Ti2Cr2AlC3 MAX phase
functional: SevenNet-l3i5 (machine-learned potential)
energy of formation: -0.56 eV/atom

CsAu2P (Cmcm)
functional: BLYP
remark: doubtful: it includes the strain energy of another functional's geometry
energy of formation: -0.57 eV/atom

PdAu3In2 (C2/m)
functional: PET-OMat-S (machine-learned potential)
energy of formation: -0.21 eV/atom

Rb3KC4O4 (Amm2)
functional: SevenNet-0 (machine-learned potential)
energy of formation: -0.97 eV/atom